DFT results

Crystal; Symmetry; Case; Theory; Remark; Result
BLa2Pd4Pt2; I4/mmm; (001) facet, terminated by La2Pt2 over Pd4B and, on the other side, terminated by Pd4B over La2Pt2; r²SCAN; -; "mean surface energy γ 1.22 J/m²; average of the principal surface stresses (mean of both faces, tension positive) 3.0 N/m"
BaAl2GeSi; I4/mmm; disordered solid solution; r²SCAN; -; ΔH_f -0.42 eV per atom
AgCuSiTe4Zn; I-4; Sr-for-Ag substitution; DD-RSH-CAM; -; "(+/0) CTL above the VBM 1.15 eV; (+/0) CTL below the CBM 0.01 eV"
CaCl6Fe2; C2/m; -; r2SCAN+U+rVV10; -; "E_hull 29 meV atom⁻¹; mass per unit volume 2.85 g/cm3"
CaIr2O6; P-31m; (10-11) facet, terminated by O over O and Ir; r²SCAN; -; outward shift δz of outer O atoms with respect to mid-slab -0.11 angstrom
Cu2MgSiTe4; I-42m; H interstitial; r2SCAN+rVV10 with HSE06 band edges; -; "(+/-) CTL above the VBM 0.48 eV; (+/-) CTL below the CBM 1.08 eV"
AgF12Sb2; P-1; (001) facet, terminated by F over F and SbF; r2SCAN+rVV10; The electron affinity lies outside the usual range, so it may be wrong; surface energy σ 0.14 J/m²
La3Rh4Sn13; Pm-3n; (100) surface, ending in 2 Sn over 2 Sn and LaRh4; r²SCAN; -; vacuum work function 4.23 eV
Rb2Se2Te; Cmc21; (010) facet, terminated by Te over 2 Se, from the bulk band edges; HSE; -; conduction band minimum below the vacuum level 3.45 eV
AgCd2InS4; I-42m; Y on Cd's site, in the growth that favours it most; r2SCAN+rVV10 with HSE06 band edges; -; defect formation energy at mid-gap 1.03 eV
CsYCdSe3; Cmcm; Ba on Cs's site; r2SCAN+rVV10 with HSE06 band edges; further charges may be stable; "(+/-) CTL above the VBM 2.75 eV; (+/-) CTL below the CBM 0.39 eV"
FeNb4Si; P4/mcc; (101) facet, terminated by 2 Nb over FeSi; r²SCAN; -; vacuum work function 4.04 eV
Cu2S2Se2SiZn; C2; -; r2SCAN with HSE06 band edges; -; "p-type Fermi-level pinning energy relative to the valence band maximum 0.17 eV; n-type pinning energy below the conduction band minimum 1.27 eV"
Al2GeO5; Pnnm; (121) surface, ending in Al (out of AlO) over 2 O (out of Al2Ge2O7), Al, O, Al2Ge2O5 (out of Al2Ge2O7), O (out of AlO) and O, from the bulk band edges; HSE; -; conduction band minimum below the vacuum level 2.74 eV
Ge2P6Sr5; Pbam; (110) facet, terminated by Sr over P, Sr and GeP; r2SCAN+rVV10; -; surface energy σ 0.92 J/m²
ordered Mg0.25Hg0.25Cd0.5S; I-42m; Ni-for-Mg substitution, at the allowed chemical potentials that minimize its formation energy; r2SCAN+rVV10 with HSE06 band edges; -; defect formation energy at mid-gap 0.47 eV
CaCrO4; I41/amd; Y-for-Ca substitution; r2SCAN with HSE06 band edges; "further charges may be stable; Its formation energy is below zero at every Fermi level, so either the crystal takes up this defect in bulk, or a competing phase that would limit it isn't listed"; "(+/0) CTL above the VBM 2.57 eV; (+/0) CTL below the CBM 1.13 eV"
Pb2MgI6; C2/m; -; r2SCAN+rVV10; -; volume 40.1 Å^3/atom
Se3Zr; P21/m; (10-1) facet, terminated by Se over 2 Se; r2SCAN+rVV10; -; outward shift δz of outer Se atoms with respect to mid-slab 0.04 angstrom
Nb4S2Se2Ta; C2/m; (20-1) facet, terminated by NbS over Se; r²SCAN; -; "outward shift δz of outer S atoms with respect to mid-slab 0.00 angstrom; outward shift δz of outer Nb atoms with respect to mid-slab -0.29 angstrom"
AgGaSe4Zn2; I-42m; Ga antisite on the Zn site; HSE; -; "(+/0) CTL above the VBM 1.82 eV; (+/0) CTL below the CBM 0.02 eV"
CrN2Zn; Pna21; (010) facet, terminated by CrN2Zn over CrN2Zn and N; r²SCAN; -; isotropic surface stress f (tensile positive) -0.1 N/m
AsPtY; P63/mmc; (0001) facet, terminated by half a layer of Y over As; r²SCAN; -; isotropic surface stress f (tensile positive) -0.7 N/m
wurtzite OZn; -; Li-for-Zn substitution paired with a S-for-O substitution; HSE; "Li_Zn–S_O(+3) has rearranged away from the named sites; Li_Zn–S_O(+3) may not be converged"; spin magnetic moment in the +3 charge state 0 μ_B
double perovskite O6ScSr2Ta; P21/c; vanadium-for-Sc substitution; r2SCAN with HSE06 band edges; -; full width at half maximum of the emission band at room temperature for electron capture at charge +2 0.63 eV
B2CaLi4O6; Pnnm; F-for-O substitution, at (x, y, z) = (0.25, 0.86, 0), Wyckoff 4g; r2SCAN with HSE06 band edges; further charges may be stable; "(+/-) CTL above the VBM 4.81 eV; (+/-) CTL below the CBM 1.87 eV"
2H-MoSSe; -; Re-for-Mo substitution, at the allowed chemical potentials that minimize its formation energy; r2SCAN+rVV10 with HSE06 band edges; -; "formation energy (charge +1, Fermi level at VBM) 0.04 eV; formation energy (charge 0, Fermi level at VBM) 1.01 eV; formation energy (charge -1, Fermi level at VBM) 2.36 eV"
Z phase (CrNNb); -; (001) facet, terminated by N over Nb; r²SCAN; -; surface energy σ 1.18 J/m²
ordered Mg0.5Cd0.25Zn0.25Se; I-42m; Li-for-Cd substitution, at the allowed chemical potentials that minimize its formation energy; r2SCAN+rVV10 with HSE06 band edges; further charges may be stable; "formation energy (charge +1, Fermi level at VBM) 1.45 eV; formation energy (charge 0, Fermi level at VBM) 1.05 eV; formation energy (charge -1, Fermi level at VBM) 1.67 eV"
ordered CuAlTe1.5S0.5; C2; (11-1) facet, terminated by CuAlTeS over Cu, from the bulk band edges; r2SCAN+rVV10; -; conduction band minimum below the vacuum level 3.72 eV
Ca2Mg(PO4)2·2H2O; P-1; Mg on Ca's site; r2SCAN with HSE06 band edges; further charges may be stable; full width at half maximum of the emission band at room temperature for electron capture at charge +1 0.88 eV
tetragonal FSY; -; Mg-for-Y substitution, at the allowed chemical potentials that minimize its formation energy; r2SCAN with HSE06 band edges; further charges may be stable; "formation energy (charge 0, Fermi level at VBM) 1.98 eV; formation energy (charge -1, Fermi level at VBM) 2.51 eV"